DFT results

## V_O–H complex near the a-Al2O3/a-InGa3Zn2O8 interface, 0.4 Å deep in a-Al2O3, measured from interface 2
HSE06 results
remark: one site in one model
net spin moment (charge state +1): 0.00 μB
length of the H atom's shortest bond, to Al (charge state +1): 1.606 Å
intrinsic atomic orbital (IAO) charge of the H atom (charge state +1): -0.21 e

## amorphous In-Ga-Zn oxide (In:Ga:Zn = 4:2:3), In atom (bonded to 5 O; 3.09 Å from the defect) at an O vacancy (charge +2; the missing O was bonded to 2 In and 1 Zn; nearest metals Zn at 2.0 Å, In at 2.4 Å, In at 2.6 Å, In at 3.1 Å and Zn at 3.1 Å)
r2SCAN results
remark: not checked against measurements; a learned potential made the glass; without the cell's charged background, about 0.2 eV higher per unit of positive charge; with the core hole its sign may differ
initial-state In 1s binding-energy shift (relative to its element's mean in the defect-free film): 0.09 eV
initial-state In 1s binding-energy shift (relative to the same atom without the defect): 0.12 eV

## lone Al adatom at a B-type step edge on the Al(111) surface
transition-state theory on r2SCAN+rVV10 results
remark: this method missed its lab check on barriers; only a scale, as the barrier is under 3 kT
rate per path of descending the step by a hop (400 °C): 1.2e+11 s⁻¹

## NiSi (Pnma), random substitution of silicon by nickel, mean over directions with stationary atoms, defect-to-lattice-site ratio 12.0:100, or 24% of the silicon positions
r2SCAN + Kubo-Greenwood on PBEsol geometries results
remark: not checked against measurements; the lattice partly rebuilt itself on relaxing; a cell changed shape, which a film might not allow
residual resistivity: 84.5 μΩ cm
residual resistivity per defect concentration: 7.1 μΩ cm per % of sites